Computed values

[r2SCAN+SOC] MgTiIrPt intermetallic (I-4m2, tetragonal), (1 0 0) surface, 8.3 Å thick film (remark: doubtful: it includes the strain energy of another functional's geometry): surface energy = 2.11 J/m²
[r2SCAN] potassium tantalum lead oxide K3Ta2PbO9 (P-3m1, trigonal), yttrium on the potassium site (Y_K) (site 1 of 2), substituted fraction x = 1/6: lattice constant a = 5.707 Å, lattice constant c = 7.075 Å, mean distance from the doped site to its 12 nearest neighbours = 2.761 Å, change in volume per atom = -2.070 %
[PBEsol] Ba3ZrTa2O9 (P4/mmm), neutral Zr interstitial, 30-atom cell, from the pure elements: formation energy = 6.55 eV
[PBEsol] Sn2Ge3C (Imm2, orthorhombic): elastic Debye temperature = 307.1 K
[r2SCAN] lanthanum copper oxide LaCuO3 (Imma, orthorhombic), neutral native oxygen interstitial (O_i), calculated in a cell of 40 atoms: largest shift of a host atom = 0.394 Å
[PBEsol] scrutinyite (lead(IV) oxide): computed gap between filled and empty levels = 0.000 eV
[PET-OMat-S (machine-learned potential)] La2Y4Li5Ag intermetallic (I4/mmm, tetragonal): formation energy = 0.05 eV per atom
[r2SCAN] Sc7TaPt2Pd4Zn2 (Cm, monoclinic), closely spaced dopants (remark: doubtful: the cells may differ in a second way, such as a distortion that only some of them made, so their differences needn't come from the stated change): interaction energy of the pair (negative for attraction) = -0.190 eV
[MACE-MPA-0 (machine-learned potential)] ZrAuCu intermetallic (I4mm, tetragonal): lowest optical phonon at the zone centre (negative if imaginary) = 123.8 cm⁻¹
[optB88-vdW] NbSn2S4Se2 (C2/m, monoclinic), 2D sheet, 3-layer-thick film: work function = 5.83 eV
[PBEsol] Sr3PtAl3Sn2 intermetallic (P-62m, hexagonal): volume = 24.4 Å³ per atom
[HSE06] NiAu3 (P4/mmm), (110) surface, 6.1 Å film (remark: doubtful): density of states within about 0.2 eV of the Fermi level = 0.346 states/eV per atom
[BLYP] CaCuIn2 intermetallic (Cmcm, orthorhombic), (0 1 0) surface, 16.0 Å thick film (remark: doubtful: it includes the strain energy of another functional's geometry): surface energy = 0.33 J/m²
[PBEsol] calcium palladium indium germanide Ca3Pd2In3Ge (P-62m, hexagonal), (10-10) surface, 19.7 Å thick film: surface energy = 0.94 J/m²
[HSE06] BaRuPtO6 (P312), neutral O interstitial, 27-atom cell: density of states within about 0.4 eV of the Fermi level = 0.077 states/eV per atom, spin polarisation near the Fermi level = 78.76 %, net spin moment of the cell = 6 μB, largest spin moment on one atom = 1.636 μB
[PBEsol] iridium copper oxide Ir2CuO6 (P42/mnm, tetragonal), fluorine on the oxygen site (F_O) (site 1 of 2), substituted fraction x = 1/24: substitution energy = -0.47 eV